Computed values

Ge(111) terminated with 1 ML H (one per top Ge atom) and carrying an extra 6.4 H/nm², surface unit cell of 1.25 nm²; HSE06//r2SCAN+rVV10 (remark: a rebuilt layer, which a real surface needn't reach; r2SCAN+rVV10 missed its lab check on level shifts); shift of the vacuum level from the unmodified surface (against the potential deep in the slab): 0.02 eV